At the r²SCAN level, the Y-Mg-Ag compound YMg$_{10}$Ag$_2$ [Fmmm, No. 69] shows an interband contribution to ε$_2$ at 3 eV of 7.3 and an interband contribution to ε$_2$ at 5 eV of 1.8. At the r²SCAN level, the Nb-Rh-Ir-Zn compound NbRhIrZn [I$\bar{4}$m2, No. 119] shows an interband contribution to ε$_2$ at 0.5 eV of 12, an interband contribution to ε$_2$ at 0.75 eV of 15, an interband contribution to ε$_2$ at 1 eV of 16, an interband contribution to ε$_2$ at 1.25 eV of 18, an interband contribution to ε$_2$ at 1.5 eV of 20 and an interband contribution to ε$_2$ at 2 eV of 27. At the r²SCAN level, the Sc-Pd-In compound Sc$_3$Pd$_4$In$_2$ [P$\bar{3}$m1, No. 164] shows an interband contribution to ε$_2$ at 3 eV of 12 and an interband contribution to ε$_2$ at 5 eV of 9.1. At the r²SCAN level, the Ca-Cu-In compound CaCu$_2$In [Pnma, No. 62] shows an interband contribution to ε$_2$ at 3 eV of 7.9 and an interband contribution to ε$_2$ at 5 eV of 4.9. According to r²SCAN, the Sc-Hf-Au-Ga compound ScHfAu$_2$Ga$_2$ [P$\bar{6}$m2, No. 187] has an interband contribution to ε$_2$ at 3 eV of 13 and an interband contribution to ε$_2$ at 5 eV of 11. According to r²SCAN, the W-Rh-Ir compound WRhIr$_4$ [Cmmm, No. 65] has an interband contribution to ε$_2$ at 3 eV of 28 and an interband contribution to ε$_2$ at 5 eV of 9.8. At the r²SCAN level, TiPtGa2 [Cmcm] shows an interband contribution to ε$_2$ at 0.5 eV of 24, an interband contribution to ε$_2$ at 0.75 eV of 21, an interband contribution to ε$_2$ at 1 eV of 24, an interband contribution to ε$_2$ at 1.25 eV of 26, an interband contribution to ε$_2$ at 1.5 eV of 28 and an interband contribution to ε$_2$ at 2 eV of 23. According to r²SCAN, the thulium copper antimonide TmCuSb$_2$ [P4/nmm, No. 129] has an interband contribution to ε$_2$ at 3 eV of 20 and an interband contribution to ε$_2$ at 5 eV of 8.7. According to r²SCAN, the yttrium palladium germanide Y$_4$PdGe$_8$ [Pmm2, No. 25] has an interband contribution to ε$_2$ at 0.5 eV of 55, an interband contribution to ε$_2$ at 0.75 eV of 40, an interband contribution to ε$_2$ at 1 eV of 26, an interband contribution to ε$_2$ at 1.25 eV of 23, an interband contribution to ε$_2$ at 1.5 eV of 22 and an interband contribution to ε$_2$ at 2 eV of 17. According to r²SCAN, SrAg3Ga2 [C2/m] has an interband contribution to ε$_2$ at 3 eV of 4.6 and an interband contribution to ε$_2$ at 5 eV of 5.4. According to r²SCAN, the terbium ruthenium germanide TbRuGe [Pnma, No. 62] has an interband contribution to ε$_2$ at 3 eV of 14 and an interband contribution to ε$_2$ at 5 eV of 10. According to r²SCAN, the Sc-Zr-Sn compound ScZr$_2$Sn [Cmcm, No. 63] has an interband contribution to ε$_2$ at 3 eV of 12 and an interband contribution to ε$_2$ at 5 eV of 8.7. At the r²SCAN level, the La-Ru-Pd-Ga compound LaRu$_2$PdGa$_4$ [R$\bar{3}$m, No. 166] shows an interband contribution to ε$_2$ at 0.5 eV of 51, an interband contribution to ε$_2$ at 0.75 eV of 34, an interband contribution to ε$_2$ at 1 eV of 29, an interband contribution to ε$_2$ at 1.25 eV of 27, an interband contribution to ε$_2$ at 1.5 eV of 19 and an interband contribution to ε$_2$ at 2 eV of 15. At the r²SCAN level, the barium palladium indium silicide BaPdIn$_2$Si [I4mm, No. 107] shows an interband contribution to ε$_2$ at 0.5 eV of 30, an interband contribution to ε$_2$ at 0.75 eV of 13, an interband contribution to ε$_2$ at 1 eV of 11, an interband contribution to ε$_2$ at 1.25 eV of 17, an interband contribution to ε$_2$ at 1.5 eV of 16 and an interband contribution to ε$_2$ at 2 eV of 22. At the r²SCAN level, CaRh2GaSn [P4/nmm] shows an interband contribution to ε$_2$ at 3 eV of 9.2 and an interband contribution to ε$_2$ at 5 eV of 5.1. According to r²SCAN, the Zr-Cu-Al compound Zr$_2$CuAl$_4$ [Cmcm, No. 63] has an interband contribution to ε$_2$ at 0.5 eV of 64, an interband contribution to ε$_2$ at 0.75 eV of 41, an interband contribution to ε$_2$ at 1 eV of 30, an interband contribution to ε$_2$ at 1.25 eV of 26, an interband contribution to ε$_2$ at 1.5 eV of 25 and an interband contribution to ε$_2$ at 2 eV of 22. According to r²SCAN, the Ca-Mg-Au-Ga compound CaMg$_2$Au$_4$Ga [R$\bar{3}$m, No. 166] has an interband contribution to ε$_2$ at 3 eV of 7.3 and an interband contribution to ε$_2$ at 5 eV of 4.2. At the r²SCAN level, the Nb-W-Mo compound Nb$_2$WMo$_2$ [Cmcm, No. 63] shows an interband contribution to ε$_2$ at 0.5 eV of 56, an interband contribution to ε$_2$ at 0.75 eV of 49, an interband contribution to ε$_2$ at 1 eV of 31, an interband contribution to ε$_2$ at 1.25 eV of 34, an interband contribution to ε$_2$ at 1.5 eV of 33 and an interband contribution to ε$_2$ at 2 eV of 24. At the r²SCAN level, Hf2Se3 [P21/m] shows an interband contribution to ε$_2$ at 3 eV of 6.5 and an interband contribution to ε$_2$ at 5 eV of 6.6. According to r²SCAN, Pd5Ag2Zn [I4/mmm] has an interband contribution to ε$_2$ at 3 eV of 9.1 and an interband contribution to ε$_2$ at 5 eV of 4.8. According to r²SCAN, HfPd7Ge2 [I4/mmm] has an interband contribution to ε$_2$ at 3 eV of 14 and an interband contribution to ε$_2$ at 5 eV of 7.2. At the r²SCAN level, the Ni-Ru-Ir compound NiRu$_2$Ir$_3$ [C2/m, No. 12] shows an interband contribution to ε$_2$ at 3 eV of 21 and an interband contribution to ε$_2$ at 5 eV of 6.1. According to r²SCAN, zirconium disilicide [Pnma, No. 62] has an interband contribution to ε$_2$ at 3 eV of 19 and an interband contribution to ε$_2$ at 5 eV of 14. At the r²SCAN level, the titanium tungsten carbide TiWC [P2$_1$/c, No. 14] shows an interband contribution to ε$_2$ at 0.5 eV of 61, an interband contribution to ε$_2$ at 0.75 eV of 48, an interband contribution to ε$_2$ at 1 eV of 39, an interband contribution to ε$_2$ at 1.25 eV of 31, an interband contribution to ε$_2$ at 1.5 eV of 26 and an interband contribution to ε$_2$ at 2 eV of 21.